- Ni4Cu3Al7 [Amm2]: DFT-PBEsol ΔEf -0.49 eV per atom
- ordered Ga0.75Al0.25Se [P3m1, #156]: r2SCAN+rVV10 ΔEf -0.72 eV per atom